First-principles data

Formula, Symmetry, Case, Theory, Remark, Magnetic moment [μ_B/atom]
NiO, -, "2D form, on the lattice of SnO", RPBE, doubtful, 0.66
HCrO2, Cmcm, -, PBE+U, -, 0.75
Pd2Co7Sn3, No. 156, -, DFT-PBEsol, -, 0.75
SrV4O7, No. 15, -, DFT-r2SCAN, -, 0.67
MnFeNi6, No. 123, "+1% biaxial strain in the (001) plane, other dimensions held", SCAN, -, 1.37
Fe3NiB2, No. 42, -, DFT (LDA), -, 0.93
AgPtFeF6, No. 163, -, DFT-r2SCAN, -, 0.33
Sc2Ru3Fe3C2, P-4m2, -, DFT-r2SCAN, -, 0.62